We ran DFT-r2SCAN on the (110) surface of Mg₄GaSn₅ in P4/mmm (4.7-Å-thick slab) and found that its average nearest-neighbor distance is 3.071 Å, its film thickness (nucleus to nucleus) is 2.757 Å and its shortest nearest-neighbor distance is 3.024 Å.